First-principles data

With PBEsol, Reuss's bound at 300 K, we obtain for RhNbO4 in Imma, No. 74 a Reuss lower bound on the bulk modulus at T = 300 K from GGA-PBEsol of 202 GPa.
With PBEsol, Reuss's bound at 300 K, we obtain for CsKSrWO5 in P4/nmm, No. 129 a Reuss lower bound on the bulk modulus at T = 300 K from GGA-PBEsol of 49.1 GPa.
Calculations on ThNi8BeSi4 in I4/mcm, No. 140 with PBEsol, Reuss's bound at 300 K yield a Reuss lower bound on the bulk modulus at T = 300 K from GGA-PBEsol of 193.1 GPa.
With PBEsol, Reuss's bound at 300 K, we obtain for V3RuP4 in Cmce a Reuss lower bound on the bulk modulus at T = 300 K from GGA-PBEsol of 185 GPa.
With PBEsol, Reuss's bound at 300 K, we obtain for CsPaSe3 in Pm-3m, No. 221 a Reuss lower bound on the bulk modulus at T = 300 K from GGA-PBEsol of 56.3 GPa.
With PBEsol, Reuss's bound at 300 K, we obtain for RbMgRu4SiAs3 in I4/mmm a Reuss lower bound on the bulk modulus at T = 300 K from GGA-PBEsol of 54 GPa.
With PBEsol, Reuss's bound at 300 K, we obtain for Pa2OsAs in R-3m, No. 166 a Reuss lower bound on the bulk modulus at T = 300 K from GGA-PBEsol of 128 GPa.
With PBEsol, Reuss's bound at 300 K, we obtain for PbLu2Se4 in P2/m, No. 10 a Reuss lower bound on the bulk modulus at T = 300 K from GGA-PBEsol of 45.1 GPa.